Simulation summary

compound & symmetry & system & theory & remark & calculated smallest direct gap [eV] \\
\hline
TiSn$_2$S$_5$Se & P3m1, No. 156 & uniaxial ε_[0001] = +2.25%, ε$_⊥$ = 0 & HSEsol & doubtful: the step to a band edge, which was taken from another method's bands, may not hold here & 0.885 \\
KScHf$_2$O$_6$ & Amm2, No. 38 & at 2.5 GPa & AM05 & - & 3.638 \\
SnSi$_{11}$ & P$\bar{4}$m2, No. 115 & under biaxial strain of +3% in the (001) plane, other dimensions fixed & PBE+D2 & - & 0.322 \\
HfSi$_3$O$_8$ & P2, No. 3 & ε$_{biax}$ = +0.75% in the (001) plane & LDA & - & 4.555 \\